{"formula": "aqueous conversion of [Ti(C2O4)3]²⁻ (distorted octahedral, singlet, ligand bound by 6 carboxyl O) to [Ti(C2O4)3(H2O)]²⁻ (capped octahedral, singlet, ligand bound by 6 carboxyl O)", "case": "balanced by liquid water; ligand, in any protonation state: oxalate", "xc": "LC-ωPBE-D3(BJ)/SMD//B3LYP-D4 with no outer waters", "remark": "not checked against measurements", "standard ΔG at 25 °C [kJ mol⁻¹]": 35.5}